{"formula": "GaAs (F-43m) with Ca on 6.25% of the Ga sites (1.4×10²¹ cm⁻³)", "case": "periodic array of neutral dopants, at the undoped r2SCAN lattice, no spin-orbit coupling", "xc": "LAK on r2SCAN geometries", "remark": "not checked against measurements", "Fermi level position below the valence band maximum [eV]": 0.225, "CBM position above EF [eV]": 1.646}
{"formula": "low-cristobalite SiO2(101) (single-silanol coverage: 4.9 nm⁻²)", "case": "band of the bend of OH bonded to Si (mixed with the Si-O stretch of OH bonded to Si; the lower in wavenumber of 2 such; one mode per cell) at the reacting site after the step O-H* + SiMe3(OEt) → O-SiMe2(OEt)* + CH4, 1.6 nm² surface cell", "xc": "r2SCAN+rVV10", "remark": "not checked against measurements; the product may have lower forms", "IR intensity per cell with the field normal to the surface [km/mol]": 78}
{"formula": "an α-In2Se3-type monolayer of In2O3", "case": "in a form that is polar, but stacked as AbBaC, on the polar form's lattice", "xc": "r2SCAN+rVV10", "remark": "not checked against measurements; the polar form has no barrier to reversal", "energy measured from that of the polar configuration [meV per 5-atom cell]": -3.27}
{"formula": "Ir", "sg": "Fm-3m", "case": "(7 5 -1) surface, unreconstructed, vicinal to (110)", "xc": "r2SCAN+rVV10 on rescaled PBEsol geometries", "remark": "not checked against measurements", "vacuum work function [eV]": 5.0}
{"formula": "InGaAs2", "case": "primary Ga recoil, CuAu-ordered zinc-blende lattice, recoiling atom coordinated by 4 As, 144-atom supercell at 0 K, launched roughly 3° away from [100] (51° from the nearest bonded neighbour), 1.9 Å impact parameter on the As atom 4.5 Å ahead", "xc": "r2SCAN molecular dynamics", "remark": "not checked against measurements", "displacement threshold energy Ed for creating a stable defect of any kind [eV]": 16.4, "threshold displacement energy for Frenkel pair formation (not necessarily involving the struck atom) [eV]": 16.4}
{"formula": "tetragonal Ru2Al3", "sg": "No. 139", "case": "Ca impurity, Δμi ≤ 0 and vacancy E_f ≥ 0 as the only bounds on the rich limits, no limits from other compounds", "xc": "optB86b-vdW on r2SCAN geometries", "remark": "the same calculation in r2SCAN missed its lab check; this route is in doubt", "Q (V_Al mechanism, equilibrium, Ru-rich, from the most stable site) [eV]": 2.85, "equilibrium activation energy Q for diffusion via Al vacancies in the Al-rich limit, measured from its lowest-energy site [eV]": 4.99}
{"formula": "As2Se3 with an amorphous structure", "case": "one NH3 molecule, bottleneck of one cell, d(center–nearest atom) = 2.09 Å in the unperturbed host, guest–host d_min = 2.48 Å for N···As", "xc": "r2SCAN+rVV10", "remark": "a learned potential made the glass; a lower path may be missing", "hopping distance for the barrier crossing [angstrom]": 2.5, "maximum net displacement of a glass atom in the jump over the barrier [angstrom]": 2.2, "hopping barrier for that one jump from its shallower minimum, using coarser settings [eV]": 0.16, "diffusion barrier of that individual hop from its more stable site, with coarser settings [eV]": 0.29}
{"formula": "cubic AlAs", "sg": "No. 216", "case": "primary As recoil, individual trajectory, 144-atom cell, T = 0 K, struck atom bound to 4 Al atoms and given 17.2 eV of kinetic energy, directed about 3° from [111] and 68° from the direction of a bonding partner, Al atom 4.2 Å forward along the recoil axis at a lateral offset of 2.1 Å", "xc": "r2SCAN molecular dynamics", "residual Al vacancy count": 0.00, "residual As vacancy count": 1, "residual misplaced atom count (interstitial, shifted or anti-site)": 2, "N_repl (same-species replacements)": 0.00, "final displacement of the primary knock-on atom [angstrom]": 6.5}
{"formula": "gaseous In(allyl)2", "case": "name: bis(allyl)indium", "xc": "G0W0@ωB97X-D3(BJ)//ωB97X-D3(BJ)", "remark": "not checked against measurements", "binding energy of occupied level 7, counted from the highest, with levels of like energy grouped [eV]": 11.1, "binding energy of occupied level 8, counted from the highest, with levels of like energy grouped [eV]": 12.4, "binding energy of occupied level 9, counted from the highest, with levels of like energy grouped [eV]": 13.0, "binding energy of occupied level 10, counted from the highest, with levels of like energy grouped [eV]": 13.1, "binding energy of occupied level 11, counted from the highest, with levels of like energy grouped [eV]": 13.3, "binding energy of occupied level 12, counted from the highest, with levels of like energy grouped [eV]": 14.5}
{"formula": "Nb2O5 with an amorphous structure", "case": "one triplet O2 molecule, at one cell's bottleneck, in a ring of 5 Nb and 5 O atoms, centred 2.16 Å from the nearest atom of the undisturbed glass, closest contact O to O 2.47 Å", "xc": "rev-vdW-DF2 on r2SCAN+rVV10 geometries", "remark": "not checked against measurements; a learned potential made the glass; the search can miss sites where the gas takes an electron or reacts", "permeation activation energy EP (maximum along the most favorable pathway through the glass, measured from the free gas) [eV]": 1.46, "percolation barrier for diffusion through the glass, measured from the deepest site [eV]": 1.46}
{"formula": "rhombohedral ZnInGaO4", "sg": "No. 160", "case": "Ba atom occupying an In lattice site (Ba(In)), modeled as ordered, charge state q = -1", "xc": "r2SCAN + T-matrix", "remark": "not checked against measurements; the defect's scattering is probably a little low; a charged defect's resonance can depend on the cell's size; the real, disordered material conducts heat much less well", "frequency of the lowest phonon-scattering resonance, sharp or broad, determined from scattering phase shifts [THz]": 1.4}
{"formula": "HfZrO4", "sg": "Pc", "case": "N on O's site, on the O site with 2 Hf + 2 Zr neighbours at a mean 2.19 Å, and after taking an electron on the O site with 2 Hf + 2 Zr neighbours at a mean 2.19 Å, net spin 0 μB at charge +5 and 1 μB at charge +4, in a metastable form at charge +4", "xc": "HSE06", "remark": "it has rearranged away from the named sites; one charge is never the lowest (negative U); an unsure charge correction; a lower structure may be missing", "generalised configuration coordinate offset ΔQ between the +5 and +4 charge states [amu^½ Å]": 5.35, "largest atom displacement on changing charge state, +5/+4 [angstrom]": 0.32}
{"formula": "F (one atom) on suspended graphene with a 21.8° tilt boundary of pentagons and heptagons", "case": "transition-state structure for through-plane transport", "xc": "r2SCAN+rVV10", "remark": "bonds of the sheet break open", "net spin magnetisation [Bohr magnetons]": 0.00}
{"formula": "GaN", "case": "pair made of an In atom occupying a Ga lattice site and interstitial F (In(Ga)–F(i)), charge 0, spin 1/2, about C1 symmetry, nucleus: In with 4 N at 2.12 to 2.14 Å, part of the defect, 3.44 Å from the atom with the most spin", "xc": "DD-PBE0 on HSE06 geometries", "remark": "this charge is never the stable one", "∫(ρ↑ − ρ↓) dV over the atom's Voronoi cell [electrons]": 0.000}
{"formula": "bimolecular gas-phase addition [Ta((CH3)3CN)(N(CH3)2)3] + SiH4 → [Ta((CH3)3CNH)(N(CH3)2)3(SiH3)]", "xc": "PW6B95-D3(BJ)//ωB97X-D3(BJ)", "remark": "not checked against measurements", "heat of reaction ΔH at 298 K [kJ/mol]": 17.9}
{"formula": "cubic Mo", "sg": "No. 229", "case": "magnesium atoms randomly occupying molybdenum lattice sites, c = 6.0/100 per lattice site", "xc": "r2SCAN on PBEsol geometries", "g(EF), electronic density of states per atom at the Fermi level [states/(eV atom)]": 0.53}
{"formula": "reaction Ru(dmbd)(CO)3* → Ru(CH3C(CH2)C(CH2)CH2)(CO)3* + H* on Ru(10-15) precovered with 11.8 H per nm²", "case": "1.69 nm² cell, dmbd: 2,3-dimethylbutadiene", "xc": "optB88-vdW//rev-vdW-DF2", "remark": "the same calculation in rev-vdW-DF2 missed its lab check on clean surfaces' barriers", "ETS relative to the gas-phase reactant [eV]": -0.75}
{"formula": "H-transfer step from adsorbed CH3CH2CHC to the Pt(111) surface, CH3CH2CHC* → CH3CHCHC* + H*", "xc": "harmonic transition-state theory on r2SCAN+rVV10//rev-vdW-DF2", "remark": "the same calculation in rev-vdW-DF2 missed its lab check on barriers", "log10 of the forward rate coefficient in s⁻¹ at 200 °C": 5.1, "log10 of the forward rate coefficient in s⁻¹ at 300 °C": 6.6, "log10 of the forward rate coefficient in s⁻¹ at 400 °C": 7.6, "log₁₀(k_−1/s⁻¹), reverse step, per site with θ = 1 for each reacting adsorbate, T = 300 °C": 5.3}
{"formula": "InP", "case": "pair made of a Se atom occupying a P lattice site and interstitial H (Se(P)–H(i)), lowest-energy structure taken separately for each charge", "xc": "r2SCAN", "lowest eigenvalue of the elastic dipole tensor in charge state 0 (positive for lattice expansion) [eV]": 4.3, "middle principal value of the elastic dipole tensor Pij at q = 0 (positive = expands the crystal) [eV]": 4.3, "highest principal component of the elastic dipole tensor, P_max (charge state 0, positive for expansion of the host) [eV]": 4.6}
{"formula": "rutile TiO2", "case": "Pt atom occupying a Ti lattice site (Pt(Ti)), spin state with total moment 0 μB for defect charge 0 and 1 μB for defect charge -1", "xc": "HISS", "remark": "depends on the cell's size; this method missed its lab check", "(0/−1) defect level above the top of the valence band [eV]": 3.47, "(0/−1) defect level below the bottom of the conduction band [eV]": 0.69}
{"formula": "gaseous TiCl4(PH3)", "case": "name: tetrachloro(phosphine)titanium", "xc": "ωB97M-V//ωB97X-D3(BJ)", "remark": "not checked against measurements; unsure, as CCSD(T) disagrees", "adiabatic electron affinity (anion is a weakly bound complex of fragments) [eV]": 3.12, "VDE (fragmented anion, loosely held together) [eV]": 3.63}
{"formula": "symmetric Σ9 (221)[1-10] tilt boundary with Mo-for-Al substitution in NiAl (CsCl prototype)", "case": "areal solute density 4.06 atoms/nm²", "xc": "LAK + Landauer transport", "remark": "the same calculation in r2SCAN missed its lab check on pure metals' clean boundaries; a lower structure may exist; may not be converged", "solute-induced increase in specific grain boundary resistance [fΩ m²]": 0.47, "RA [fΩ m²]": 1.65, "⟨R⟩, average electron reflection probability [%]": 63.6, "conductance per area from the Landauer formula [×10¹⁵ S/m²]": 0.3853}
{"formula": "oxygen interstitial near the interface between orthorhombic Hf0.5Zr0.5O2(100) and amorphous SiO2", "case": "interface 2, 0.5 Å into a-SiO2, charge 0: bonded to 1 O + 1 Zr, charge -2: bonded to 1 Hf + 1 Si + 1 Zr", "xc": "HSE06", "remark": "one site in one model; a metastable level; the defect moves or rebonds away from this site; this method missed its lab check", "(-1/-2) charge transition level above the VBM of amorphous SiO2 [eV]": 2.08, "depth of the (-1/-2) defect level below the conduction band edge of amorphous SiO2 [eV]": 5.39}
{"formula": "OH-terminated m-ZrO2(-111) (4.5 bridging OH nm⁻²)", "case": "surface Zr atom (bonded to 6 O, and to C of the adsorbate; 1.6 Å below the adsorbate-free surface's top heavy atom) beside intact adsorbed Ru(EtCp)2, adsorbed at an areal density of 0.75/nm²", "xc": "r2SCAN ΔSCF on r2SCAN+rVV10 geometries", "remark": "its lab check passed, but had no case like this; its calibration, in a metal, may not carry over; less sure for a transition metal in a compound", "Zr 3d5/2 core-level binding energy (CLBE, from the surface's pre-adsorption vacuum level, aligned to one measured peak) [eV]": 185.86}